{"formula": "BaPdAgBi2", "sg": "P4/nmm, no. 129", "xc": "DFT (r2SCAN)", "energy of formation [eV per atom]": -0.61}
{"formula": "LaScPd2InGa", "sg": "P2/m", "case": "1 + 1 superlattice", "xc": "DFT (PBEsol)", "energy of formation [eV per atom]": -0.78}
{"formula": "ordered Sr0.5Ca0.5NbO3", "sg": "P4/mmm, no. 123", "case": "1 + 1 superlattice", "xc": "MACE-MPA-0 (machine-learned potential)", "energy of formation [eV per atom]": -2.86}
{"formula": "Pd2CuNiIn4Bi2", "sg": "P3m1, no. 156", "case": "2 + 2 superlattice", "xc": "mBEEF", "remark": "doubtful: it includes the strain energy of another functional's geometry", "energy of formation [eV per atom]": -0.19}